Computed values

crystal & case & method & remark & result \\
\hline
crystalline Ru on amorphous Al2O3 & - & r2SCAN with HSE06 band edges & a learned potential made the glass; doubtful & hole barrier height 3.816 eV \\
Pb deposited on InGaAs2 (110) & - & r2SCAN meta-GGA & - & interfacial energy γ 0.51 J/m² \\
P-6m2 MoP (10-11)/P6/mmm MgB2 (10-11) junction & - & r2SCAN+rVV10 & - & interface separation energy 3.04 J/m²; minimum atom–atom distance between film and substrate 2.11 Å; work function of MoP minus that of MgB2 0.95 eV \\
Fm-3m SrCl2(111) on Fm-3m CdF2(111) & - & r2SCAN+rVV10 & - & interface separation energy 0.60 J/m²; minimum atom–atom distance between film and substrate 2.41 Å; interface dipole (ID) 0.03 eV \\
I-4 Ni3P(110) on F-43m AlSb(110) & - & r2SCAN+rVV10 & this method failed a lab check: work of separation & interface separation energy 1.67 J/m² \\
Pnma Ru2Si (001)/Pm-3m YPt3 (100) junction & - & r2SCAN+rVV10 & - & interface separation energy 3.96 J/m²; minimum atom–atom distance between film and substrate 2.28 Å; work function of Ru2Si minus that of YPt3 -0.70 eV \\
R-3 CaSnF6 (01-12) contacted by P4/mbm Mo3B2 (100) & - & r2SCAN+rVV10 with HSE06 band edges & this method failed a lab check: a barrier's change between two metals on one substrate & electron barrier height 0.42 eV; hole barrier height 7.55 eV \\
Fm-3m ZrN (100)/P21212 As2SO6 (001) junction & - & r2SCAN+rVV10 & this method failed a lab check: work of separation & interface separation energy 0.95 J/m² \\
substitutional Sb on the Ge/Si site at the NiSi0.5Ge0.5(10-1)/Si0.5Ge0.5(111) interface & 1.88×10¹⁴/cm² & r2SCAN meta-GGA & a nearly equal site gives another shift; an idealized interface; this method failed its lab check & energy at the Ge site in bulk Si0.5Ge0.5 relative to the main interface site 0.94 eV; energy at the Si site in bulk Si0.5Ge0.5 relative to the main interface site 0.97 eV; substitutional impurity energy on the silicon site in the sixth atomic plane of Si0.5Ge0.5, referenced to the principal interface site 0.90 eV; E(Ge site, Si0.5Ge0.5 atomic layer 3) − E(main interface site) 0.66 eV; site energy w.r.t. the main interface site (substituting for Si, 1st Si0.5Ge0.5 atomic layer) 0.30 eV; site energy w.r.t. the main interface site (substituting for Ge, 1st NiSi0.5Ge0.5 atomic layer) 0.00 eV \\
Zr2Ga deposited on AlGaN2 (000-1) & - & r2SCAN meta-GGA & - & interfacial energy γ -0.71 J/m² \\
Pm-3m CuAu3 (100)/I41/amd Mg2NF (001) junction & - & r2SCAN+rVV10 & - & minimum atom–atom distance between film and substrate 2.05 Å; interface dipole (ID) 1.46 eV \\
R-3m NaRhO2 (0001)/I4/mmm Ba4As2O (001) junction & - & r2SCAN+rVV10 & - & interface separation energy 1.00 J/m²; minimum atom–atom distance between film and substrate 2.62 Å; interface dipole (ID) -0.66 eV \\
NbPt2 deposited on F-terminated diamond (110) & - & r2SCAN meta-GGA & - & interfacial energy γ -2.11 J/m² \\
R-3m MgCN2 (01-12)/C2/m HgCdO2 (100) interface & - & r2SCAN+rVV10 with HSE06 band edges & - & valence-band offset (MgCN2 minus HgCdO2) 0.44 eV; conduction-band offset (MgCN2 minus HgCdO2) 3.61 eV \\
I-42d AgGaTe2 (101)/P-4m2 Si3Ge (112) [diamond structure (110)] interface & - & r2SCAN+rVV10 with HSE06 band edges & - & valence-band offset (AgGaTe2 minus Si3Ge) -0.32 eV; conduction-band offset (AgGaTe2 minus Si3Ge) -0.09 eV \\
Be deposited on O-terminated diamond (111) & - & r2SCAN meta-GGA & - & interfacial energy γ -7.68 J/m² \\
P-3m1 MgI2 (0001)/F-43m CdS (111)A interface & - & r2SCAN+rVV10 with HSE06 band edges & - & valence-band offset (MgI2 minus CdS) -1.27 eV; conduction-band offset (MgI2 minus CdS) 0.75 eV \\
Fm-3m SnTe (110)/Pnma NdRhO3 (100) junction & - & r2SCAN+rVV10 & - & interface separation energy 1.23 J/m²; minimum atom–atom distance between film and substrate 2.10 Å; interface dipole (ID) 0.13 eV \\
I-43d Y2C3(110) on Fdd2 Au2O3(110) & - & r2SCAN+rVV10 & - & minimum atom–atom distance between film and substrate 2.09 Å; interface dipole (ID) -2.90 eV \\
RuAl (110)/Ta2O5 (100) interface & - & r2SCAN+rVV10 & - & equilibrium interfacial distance d0 1.69 Å \\
I4/mmm Tb2O2Te (103) contacted by Fm-3m LaH2 (110) & - & r2SCAN+rVV10 with HSE06 band edges & this method failed a lab check: a barrier's change between two metals on one substrate; 4f levels left out & electron barrier height 0.10 eV; hole barrier height 1.67 eV \\
Fm-3m Co (110)/R3m GeTe (11-20) junction & - & r2SCAN+rVV10 & this method failed a lab check: work of separation & interface separation energy 2.56 J/m² \\
NbSb/amorphous Al2O3 interface & - & r2SCAN with HSE06 band edges & a learned potential made the glass; doubtful & hole barrier height 3.878 eV \\
I41/amd TiO2 (112)/Fd-3m La2Sn2O7 (100) junction & - & r2SCAN+rVV10 & - & interface separation energy 1.46 J/m²; minimum atom–atom distance between film and substrate 1.87 Å; interface dipole (ID) 1.16 eV \\
NiSi2 on diamond(111) & - & r2SCAN with HSE06 band edges & this method failed its lab check & electron barrier height 4.22 eV; hole barrier height 1.08 eV \\
P4/nmm LaOBr (001) contacted by P63/mmc AuSn (10-11) & - & r2SCAN+rVV10 with HSE06 band edges & this method failed a lab check: a barrier's change between two metals on one substrate & electron barrier height 1.75 eV; hole barrier height 3.28 eV \\
P-4m2 AlGaAs2 (100) [zincblende (110)]/I-42d ZnSiAs2 (110) interface & - & HSE06 hybrid DFT & not checked against measurements & valence-band offset (AlGaAs2 minus ZnSiAs2) -0.10 eV; conduction-band offset (AlGaAs2 minus ZnSiAs2) -0.03 eV \\
P2/c MgWO4 (010)/Pnma Sr2Si (100) interface & - & r2SCAN+rVV10 with HSE06 band edges & - & valence-band offset (MgWO4 minus Sr2Si) -4.33 eV; conduction-band offset (MgWO4 minus Sr2Si) -0.31 eV \\
KTaO3/PbTiO3 heterojunction, coherently strained to (001)-oriented Ba0.5Pb0.5Sn0.5Ti0.5O3 & - & a dielectric-dependent hybrid + SOC & this method failed a lab check: barrier for electrons & conduction-band offset (PbTiO3 minus KTaO3) -0.219 eV \\
Hf5Ge3 deposited on Si (001) & - & r2SCAN with HSE06 band edges & - & electron barrier height 0.27 eV; hole barrier height 0.85 eV \\
P63/mmc V2AlC (0001)/P63/mmc Ru (10-11) junction & - & r2SCAN+rVV10 & - & interface separation energy 6.30 J/m²; minimum atom–atom distance between film and substrate 2.34 Å; work function of V2AlC minus that of Ru -0.22 eV \\
P4/mmm MnIr (112)/Fm-3m Ir2P (110) junction & - & r2SCAN+rVV10 & - & interface separation energy 4.34 J/m²; minimum atom–atom distance between film and substrate 2.18 Å; work function of MnIr minus that of Ir2P -0.84 eV \\